Q: What does DFT-r2SCAN give for an O atom (bonded to 2 In and 1 Ga; 3.06 Å from the defect) at an O vacancy (charge 0; the missing O was bonded to 1 In and 2 Ga; nearest metals In at 1.3 Å, Ga at 1.6 Å, In at 3.5 Å, Ga at 3.5 Å and Ga at 3.5 Å) in amorphous In-Ga oxide (In:Ga = 1:1) (remark: not checked against measurements; a learned potential made the glass; includes a lasting rearrangement of the glass; with the core hole its sign may differ)?
A: The initial-state O 1s binding-energy shift (relative to its element's mean in the defect-free film) is 0.22 eV and the initial-state O 1s binding-energy shift (relative to the same atom without the defect) is 0.35 eV.

Task: estimate the DFT-HSE06 result for a near-interface N vacancy with incorporated Cl in the Si3N4/Si(001) stack (0.1 Å from interface 1 on the Si side) (remark: one site in one model).
Answer: net spin moment (charge state +1) 1 μB, length of the Cl atom's shortest bond, to Si (charge state +1) 2.246 Å, intrinsic atomic orbital (IAO) charge of the Cl atom (charge state +1) -0.15 e and largest Hirshfeld spin of one atom, on Si (charge state +1) 0.42 μB

Task: estimate the PBEsol on r2SCAN geometries result for interstitial Pt in amorphous Ti42Si8N50 (largest interstitial voids as initial sites, relaxed, arithmetic mean over sites) (remark: the same calculation in r2SCAN missed its lab check; a learned potential made the glass; the glass settled further at some sites; single hops understate the barrier to diffusion).
Answer: barrier of the easiest single hop 1.64 eV and solution energy at the easiest hop's saddle (against bulk Pt) 1.14 eV

Q: What does optB88-vdW on rev-vdW-DF2 geometries give for an ordered monolayer of the phosphonic acid C8H19O3P (R-PO(OH)2 → RPO3H* + ½ H2, R = octyl) on bare Re(0001) substrate (coverage 5.08 molecules nm⁻², 1 per surface cell) (remark: not checked against measurements)?
A: The reaction energy per molecule (from the uncoated surface and the gas, negative if favourable) is -3.23 eV.

Q: What does harmonic transition-state theory on RPBE//rev-vdW-DF2 give for the reaction NiCl2* + Al* → AlCl* + NiCl* on Al/Ni-terminated NiAl(110) precovered with 12.8 Al per nm² (0.94 nm² cell) (remark: it may split as it lands; the surface itself rearranges; the barrier may be too low, as DFT didn't follow the whole path; a lower minimum lies just before the saddle; DFT didn't follow the whole path; may be too fast, as any rise to the separated fragments isn't counted)?
A: The log10 of the forward rate constant in s⁻¹ (200 °C, per site at unit coverages) is 13.0, the log10 of the forward rate constant in s⁻¹ (300 °C, per site at unit coverages) is 13.1 and the log10 of the forward rate constant in s⁻¹ (400 °C, per site at unit coverages) is 13.0.

Q: What does r2SCAN+rVV10 give for the reaction Ge-S + H2S → Ge-SH + H-S of one molecule with one Ge-S bond in a-GeS2 (single 2.15 Å bond picked for low TS energy, attacked Ge 3-fold coordinated by S, leaving S 2-fold coordinated by Ge, bond angle at that S 105°) (remark: a learned potential made the glass)?
A: The zero-point correction to the energy of the molecule beside the bond before it reacts (relative to the free gas and the empty glass) is 0.09 eV.

Q: What does harmonic transition-state theory on rev-vdW-DF2 give for Ni(C2H5)Cl_ads → Ni(C2H4)Cl_ads + H_ads on aluminum-terminated Ni2Al3(10-11) (remark: this method missed its lab check on barriers; the barrier may be too low, as DFT didn't follow the whole path)?
A: The log10 of the forward rate constant in s⁻¹ (200 °C) is 10.0, the log10 of the forward rate constant in s⁻¹ (300 °C) is 10.5 and the log10 of the forward rate constant in s⁻¹ (400 °C) is 10.8.

Task: estimate the DFT-HSE06 result for C on Si's site next to interstitial Na in alpha-quartz SiO2 (P3221) (charge 0, spin 1/2, about C1 symmetry).
Answer: net spin on all the C atoms 0.67 electrons, net spin on all the Na atoms 0.01 electrons, net spin on all the O atoms 0.29 electrons and net spin on all the Si atoms 0.03 electrons

Task: estimate the TASK on r2SCAN geometries result for Sn_Ga-substituted α-Ga2O3 (R-3c) at an Sn fraction of 1.56% on the Ga site, 6.5×10²⁰ cm⁻³ (periodic neutral impurities, r2SCAN lattice of the undoped host, spin-orbit coupling neglected) (remark: not checked against measurements).
Answer: Fermi level above the conduction band edge 0.798 eV

Q: What does RPBE on r2SCAN geometries give for La on Ti's site in amorphous Ti47N33O20 (mean over sites) (remark: not checked against measurements; a learned potential made the glass; only 1 site gave a value; sites were chosen for an easy hop of the host's atom)?
A: The binding energy to a neighbouring Ti vacancy (positive if they attract) is 0.74 eV, the barrier to hop into a neighbouring Ti vacancy is 0.66 eV and the activation energy of the vacancy hop relative to Ti's own (barrier difference less binding) is -1.23 eV.

Task: estimate the r2SCAN+rVV10 result for a surface W atom (bonded to 10 W, and to C and Al of the adsorbate; 0.1 Å above the adsorbate-free surface's top heavy atom; one of 2 alike) beside intact adsorbed AlEt3 on adsorbate-free W(110) (0.88 nm⁻² coverage) (remark: at best metastable, as a reacted form is lower).
Answer: shortest bond length W-W 2.73 Å, longest bond length W-W 3.20 Å, bond length W-C (to the adsorbate) 2.44 Å and bond length W-Al (to the adsorbate) 2.63 Å

Task: estimate the PBEsol on rescaled r2SCAN geometries result for a free-standing 5.05 nm thick (110) film of rhodium aluminide (Pm-3m) (24-layer slab).
Answer: density of states at the Fermi level 0.248 states/(eV atom)

Q: What does rev-vdW-DF2 give for Ni(iPr-dad)2 adsorbed on Ni/Si-terminated NiSi(111) precovered with 1.3 N(CH3)2 per nm² (1.54 nm² cell, iPr-dad: 1,4-diisopropyl-1,4-diazabutadiene)?
A: The net Bader charge on the adsorbate is -0.11 e, the work function change on adsorption is -1.03 eV and the highest harmonic wavenumber of the adsorbate is 3093 cm-1.

Task: estimate the r2SCAN+rVV10 result for a single Sn adatom at an A step (with a square microfacet) of Pd(111) (remark: this method missed its lab check on barriers; the slab's magnetism may be an artefact).
Answer: hopping barrier on the upper terrace 0.122 eV, hopping barrier along the step's foot 0.387 eV, barrier for descending the step by a hop, from its upper edge 0.642 eV, Ehrlich-Schwoebel barrier by a hop (descent saddle less terrace saddle) 0.680 eV, barrier for descending the step by exchange, from its upper edge 0.270 eV and Ehrlich-Schwoebel barrier by exchange (descent saddle less terrace saddle) 0.307 eV

Task: estimate the PBEsol ΔSCF on r2SCAN geometries result for Si_Hf-v_O in hafnium orthosilicate (I4_1/amd) (charge 0, atom: Hf with 7 O at 2.10 to 2.30 Å, 2.2 Å from the defect) (remark: such values missed their lab check, which had only other elements; the frozen core may make Hf's shifts 10 to 20% too large).
Answer: core-level Hf 4f binding-energy shift (relative to the perfect crystal) -0.37 eV

Q: What does r2SCAN+rVV10 give for the band of the symmetric N-H stretch of weakly hydrogen-bonded NH2 bonded to Si (2 modes per cell) at the reacting site after the step N-MoF5* + NH3 → N-MoF4(NH2)* + HF (earlier: MoF6 binds at N-H and loses F as HF; one surface proton had also moved) on β-Si3N4(0001) surface terminated with 6.0 NH2 and 6.0 NH per nm² (cell area 1.5 nm²) (remark: the product may have lower forms)?
A: The mean length of the stretching bonds is 1.011 Å, the Cartesian force constant between the bond's two atoms (along the bond) is 41.9 eV/Å² and the hydrogen-bond length from H to N is 2.33 Å.

Task: estimate the HSE06 on r2SCAN+rVV10 geometries result for barium and niobium co-doped ZrO2, monoclinic P21/c polymorph, 3.12% and 6.25% of cation sites respectively (fully relaxed, single Zr29Nb2BaO64 SQS) (remark: not checked against measurements).
Answer: calculated band gap (counting any defect levels) 4.35 eV

Q: What does HSE06//r2SCAN+rVV10 give for the reaction H(surface) + 1/2 Br2(g) → Br(surface) + 1/2 H2(g) on Ge(110), H-capped at every top Ge atom, with Br in place of 2.2 H per nm² (1.36 nm² surface cell) (remark: r2SCAN+rVV10 missed its lab check on metals)?
A: The mean reaction energy (from zero up to this coverage) is -1.20 eV.

Q: What does LDA + Kubo-Greenwood on PBEsol geometries give for a-Ir50Ti50 (melt-quenched, static structure) (remark: the same calculation in r2SCAN missed its lab check on glasses; a learned potential made the glass)?
A: The residual resistivity is 183 μΩ cm.

Task: estimate the PBEsol ΔSCF on r2SCAN+rVV10 geometries result for a C atom (in C3H10NOSn; bonded to 3 H and Sn) of the adsorbed product of the step O-SnMe(NMe2)2* + H2O → O-SnMe(NMe2)(OH)* + HNMe2 (earlier: SnMe(NMe2)3 binds at O-H and loses NMe2 as HNMe2) on hydroxylated wurtzite ZnO(0001), with 5.6 bridging OH per nm² (coverage 0.92 per nm²) (remark: not checked against measurements; the slab has an unscreened polarization field; the product may have lower forms).
Answer: core-level C 1s binding-energy shift (relative to C bonded to 3 H and Sn in gaseous SnMe(NMe2)3) -2.16 eV

Q: What does ωB97M-V/SMD//B3LYP-D4 give for the first transition state in the aqueous cleavage of the Si-Si bond of SiF3-SiH3 (a cluster model of silicon) by HF with H3O⁺ (3 further explicit waters, etchant at 1 mol/L, its parts already together, associative path; at this point: Si-F forms and H transfer)?
A: The Si-Si Wiberg bond order (bond to the leaving group) is 0.93, the intrinsic atomic orbital charge on the central Si is 1.66 e, the intrinsic atomic orbital charge on the leaving Si is 0.34 e and the Si-F Wiberg bond order (forming bond) is 0.18.

Q: What does rev-vdW-DF2 give for adsorbed N2H4 on Ir(100) (remark: this method missed its lab check on binding energies)?
A: The harmonic free energy of adsorption at 10 Pa (200 °C) is -0.63 eV, the harmonic free energy of adsorption at 10 Pa (300 °C) is -0.37 eV and the harmonic free energy of adsorption at 10 Pa (400 °C) is -0.11 eV.

Q: What does r2SCAN on r2SCAN+rVV10 geometries give for one He atom in a-Y2O3 (remark: not checked against measurements; a learned potential made the glass; in some cells counted from a lower form of the glass)?
A: The barrier to permeation (highest point of the easiest path through the glass, relative to the free gas, median over 5 cells) is 1.46 eV and the barrier to diffusion (highest point of the easiest path through the glass, relative to the lowest site, median over 5 cells) is 1.13 eV.

Q: What does r2SCAN-D4/SMD//B3LYP-D4 with no outer waters give for the aqueous conversion of [Bi(C2H8N2)(OH)(H2O)4]²⁺ (distorted pentagonal bipyramidal, singlet, ligand bound by 2 amine N) to [Bi(C2H8N2)(OH)(H2O)2]²⁺ (square pyramidal, singlet, ligand bound by 2 amine N) (balanced by liquid water; ligand, in any protonation state: ethylenediamine) (remark: not checked against measurements)?
A: The standard Gibbs energy change at 25 °C is -12.2 kJ/mol.

Q: What does DFT-HSE06 give for a Pd_i center in silicon carbodiimide nitride (Aea2) (μ_i = μ_i(pure element) for every species) (remark: a lower state may be missing; a hybrid suits this metal reservoir poorly; not checked against measurements)?
A: The formation energy with Fermi level at valence band top (charge -2) is 10.76 eV.

Q: What does DFT-r2SCAN give for H interstitial near the amorphous Al2O3/amorphous SiO2 interface (z = 3.0 Å into a-Al2O3 (z = 0 at interface 1), nearest bonded atoms 1 O at q = +1 and 2 Al at q = -1, ε_F = ε_VBM of a-Al2O3, μ set by molecular H2) (remark: one site in one model; includes a wider rearrangement of the stack; the H stays a proton, with its electrons on the stack's own atoms; not checked against measurements)?
A: The formation energy (charge 0) is 1.80 eV.

Task: estimate the r2SCAN molecular dynamics result for the recoil ejection of F from the surface of amorphous HfO2 slab, bare before O was replaced by 2 F at 0.8 per nm² (single recoil event of 9.467 eV, F knocked outward at 0° to the surface normal, starting 0.57 Å below the highest atom, 2 F-Hf bonds to the substrate, 1.19 nm² supercell at 0 K) (remark: the fragment may still share charge with the slab where its flight was stopped; a learned potential made the glass).
Answer: greatest force pulling the F back 3.01 eV/Å, rise of the F at the greatest force 0.98 Å, angle of its flight from the normal (as the F comes clear) 25 degrees, kinetic energy of its lateral motion (as the F comes clear) 0.45 eV, kinetic energy of the slab (as the F comes clear) 0.39 eV and largest displacement in the slab (as the F comes clear) 0.41 Å

Task: estimate the r2SCAN with HSE06 band edges result for a Fe_Nb center in ferroelectric LN (best-case growth conditions for incorporation, μ_Fe = -2.64 eV and μ_Nb = -7.72 eV with the elemental standard states as zero) (remark: not checked against measurements).
Answer: formation energy with Fermi level at valence band top (charge -2) 6.57 eV, formation energy with Fermi level at valence band top (charge -3) 10.69 eV and formation energy with Fermi level in mid gap 1.54 eV

Q: What does DFT-HSE06 give for Ge_C-Mg_C in diamond (carbon) (charge -1, spin 1/2, about Cs symmetry, nucleus: Mg with 9 C at 1.81 to 2.22 Å and 1 Ge at 2.25 Å, part of the defect, 1.81 Å from the atom with the most spin) (remark: the isotropic part lacks core polarization)?
A: The principal ²⁵Mg hyperfine value (smallest in size) is 1.46 MHz, the principal ²⁵Mg hyperfine value (middle in size) is 6.68 MHz and the principal ²⁵Mg hyperfine value (largest in size) is 7.40 MHz.

Task: estimate the RPBE//rev-vdW-DF2 result for the dissociation of adsorbed RhCl(PF3)2 into adsorbed Rh(PF3)2 and Cl on O-precovered Rh(211) (7.9 O atoms per nm²) (surface cell area 1.78 nm²) (remark: the surface itself rearranges; the layer rearranges into a higher form than its reference, and a lower one may exist; it may split as it lands; the barrier may be far too high, as the path may not begin at the reactant's lowest pose; the saddle has no imaginary mode on a rigid slab).
Answer: activation barrier from the adsorbed reactant 0.76 eV

Task: estimate the harmonic transition-state theory on RPBE//rev-vdW-DF2 result for CoH(PF3)4* → CoH(PF3)3* + PF3* on I-precovered, Si-terminated CoSi2(111) (4.7 I/nm²) (surface cell area 1.49 nm²) (remark: only an estimate, as no saddle converged; may be too fast, as any rise to the separated fragments isn't counted; the reactant is unbound in this method, so this means little).
Answer: log10 of the forward rate constant in s⁻¹ (200 °C) -5.9, log10 of the forward rate constant in s⁻¹ (300 °C) -2.4 and log10 of the forward rate constant in s⁻¹ (400 °C) 0.1

Q: What does HSE06 on r2SCAN geometries give for an In atom (bonded to 5 O; 3.45 Å from the defect) at an O vacancy (charge +2; the missing O was bonded to 1 In and 2 Ga; nearest metals In at 2.3 Å, Ga at 2.3 Å, Ga at 2.4 Å, In at 2.9 Å and In at 3.4 Å) in amorphous oxide with a metal composition of In:Ga:Zn = 3:2:1 (remark: such values missed their lab check, which had only other elements; a learned potential made the glass; includes a lasting rearrangement of the glass)?
A: The quadrupole coupling C_Q of ¹¹⁵In is 232 MHz.